First-principles data

formula & symmetry & case & method & peak relaxation-time-normalized power factor at 300 K [×10¹⁰ W/(m K² s)] & peak relaxation-time-normalized power factor at 600 K [×10¹⁰ W/(m K² s)] & peak relaxation-time-normalized power factor at 900 K [×10¹⁰ W/(m K² s)] \\
\hline
Ca₃P₄ & Fdd2, no. 43 & CB electrons & HSE06 + spin-orbit coupling & 15 & 31 & 45 \\